{"formula": "hydroxylated MgO(111) surface with 13.1 bridging OH groups per nm²", "case": "C atom (in C5H7O2, which has no bond to the surface; bonded to O and 2 C; one of 2 alike) of reacted acetylacetone (enol) (split into C5H7O2 (with no bond to the surface) and H (on O)), coverage 1.09 per nm²", "xc": "PBEsol ΔSCF on r2SCAN+rVV10 geometries", "remark": "not checked against measurements; other products may be lower; less sure, as electrons probably drifted into a level that the hole pulls down", "core-level C 1s binding-energy shift (relative to C bonded to O and 2 C in gaseous Hacac, C-O 1.25 Å, C-C 1.43 to 1.50 Å) [eV]": -2.69}
{"formula": "amorphous InGaZnO4 of low density (5.24 g/cm³)", "case": "O atom (neighbours In at 2.12 Å (which has 4 O), In at 2.15 Å (5 O), Zn at 2.15 Å (4 O); 2.22 Å from the defect) at an O vacancy (charge +2; the missing O was bonded to 1 In, 1 Ga and 1 Zn; nearest metals In at 1.8 Å, Zn at 2.1 Å, Ga at 2.5 Å, Zn at 2.8 Å and Zn at 3.1 Å), 1 eV broadening, energy scale calibrated to ZnO's measured peak", "xc": "LAK with a full core hole on r2SCAN geometries", "remark": "such values missed their lab check; a learned potential made the glass; includes a lasting rearrangement of the glass", "onset of the O K-edge absorption (where the cross-section reaches 0.25 Mb) [eV]": 530.66, "centroid of the O K-edge absorption (over 528 to 548 eV) [eV]": 537.71, "peak energy of the O K-edge absorption (1st of 4 peaks) [eV]": 531.8, "peak energy of the O K-edge absorption (2nd of 4 peaks) [eV]": 533.0, "peak energy of the O K-edge absorption (3rd of 4 peaks) [eV]": 536.0, "peak energy of the O K-edge absorption (4th of 4 peaks) [eV]": 539.8}
{"formula": "reaction Ru(C2H5)Cp(CO)2* → Ru(C2H5)Cp(CO)* + CO* on Ru(10-15)", "xc": "harmonic transition-state theory on rev-vdW-DF2", "remark": "this method missed its lab check on barriers; an adsorbate's ring lies on the surface, and has nearly left its metal", "log10 of the backward rate constant in s⁻¹ (300 °C, per site at unit coverages)": -6.8}
{"formula": "wurtzite ZnO", "case": "(S(O)–Na(Zn)) defect complex, charge 0, spin 1/2, about C3v symmetry, nucleus: Zn with 4 O at 1.94 to 2.01 Å, 5.04 Å from the atom with the most spin, mean of 3 alike", "xc": "r2SCAN on HSE06 geometries", "remark": "this charge is never the stable one", "quadrupole coupling eQVzz/h of ⁶⁷Zn [MHz]": 4.64, "net spin on the atom (in its Voronoi cell) [electrons]": 0.006}
{"formula": "near-interface Si dangling bond (back bonds: 2 Si, 1 O) in HfSiO4 on Si(001)", "case": "0.7 Å into the Si from interface 1, the upper (001) face of Si against HfSiO4, total charge -1, reaction: Si-H → H in one of that atom's back bonds", "xc": "HISS", "remark": "one path at one site in one model; a carrier stays in the bands, so the reacting atoms have another charge; the same calculation in HSE06 missed its lab check", "forward barrier [eV]": 2.22}
{"formula": "O-vacancy defect near the HfO2(100) (orthorhombic)/SiO2 (amorphous) interface", "case": "0.4 Å into the orthorhombic HfO2 from interface 2, at a site bonded to 2 Hf", "xc": "TASK", "remark": "one site in one model; a metastable level in HSE06; the same calculation in HSE06 missed its lab check", "transition level above valence band of orthorhombic HfO2 (+2/+1) [eV]": 4.25, "transition level above valence band of orthorhombic HfO2 (+1/0) [eV]": 4.12, "transition level above valence band of orthorhombic HfO2 (0/-1) [eV]": 5.10, "transition level above valence band of orthorhombic HfO2 (-1/-2) [eV]": 4.83}
{"formula": "substitutional Ga on the Ta site in amorphous Ta50Si20N30", "case": "mean over sites", "xc": "PBEsol on r2SCAN geometries", "remark": "not checked against measurements; a learned potential made the glass; sites were chosen for an easy hop of the host's atom", "binding energy to a neighbouring Ta vacancy (positive if they attract) [eV]": 0.10}
{"formula": "hexagonal GeO2", "case": "(P(Ge)–Hf(Ge)) defect complex, charge +1, C1 symmetry, local vibrational mode: the 4th highest of 9, mostly of atoms other than the defect's P", "xc": "DFT (r2SCAN)", "remark": "its lab check passed, but had no case like this; may lie within the host's longitudinal optical band", "isotope shift of the harmonic wavenumber (¹⁸O in place of ¹⁶O at an O 1.55 Å from the defect's P) [cm-1]": -35.0}
{"formula": "amorphous Ga-Zn oxide (Ga:Zn = 1:1)", "case": "O atom (neighbours Ga at 1.86 Å (which has 4 O), Ga at 1.86 Å (4 O), Ga at 1.89 Å (4 O)), defect-free, quenched sample 1, 1 eV broadening, energy scale calibrated to ZnO's measured peak", "xc": "r2SCAN with half a core hole", "remark": "not checked against measurements; a learned potential made the glass", "peak cross-section of the O K-edge absorption (1st of 2 peaks) [Mb]": 1.39, "peak cross-section of the O K-edge absorption (2nd of 2 peaks) [Mb]": 0.53}
{"formula": "ZrHfO4", "sg": "Pc", "case": "point defect S(O), on the O site with 2 Hf + 2 Zr neighbours at a mean 2.19 Å, net spin 0 μB at charge +4 and 1 μB at charge +3, in a metastable form at charge +3", "xc": "DD-r2SCAN", "remark": "it has rearranged away from the named sites; one charge is never the lowest (negative U); an unsure charge correction", "mass-weighted displacement ΔQ between the charge states (+4/+3) [amu^½ Å]": 5.48, "largest displacement of an atom between the charge states (+4/+3) [Å]": 0.69}
{"formula": "the reaction cyclo[CH2CHCHCHCHCH]* → C6H6* + H* on Si/Ti-terminated Ti5Si3(0001)", "xc": "harmonic transition-state theory on RPBE//rev-vdW-DF2", "remark": "the program warned about an electronic state", "log10 of the forward rate constant in s⁻¹ (200 °C)": 8.3, "log10 of the forward rate constant in s⁻¹ (300 °C)": 9.2, "log10 of the forward rate constant in s⁻¹ (400 °C)": 9.9, "log10 of the backward rate constant in s⁻¹ (300 °C, per site at unit coverages)": -3.0}
{"formula": "a Ge dangling bond (backed by two Ge and one O) near the interface of HfO2 on Ge(001)", "case": "0.4 Å into the Ge from interface 2, the lower (001) face of Ge against HfO2, total charge 0, reaction: Ge-H → bare Ge + H on a nearby anion", "xc": "r2SCAN + transition-state theory with a kT/h prefactor", "remark": "one path at one site in one model; not checked against measurements", "log10 of the zero-point-corrected reverse rate per second (at 125 °C)": 2.6, "log10 of the zero-point-corrected reverse rate per second (at 400 °C)": 7.0}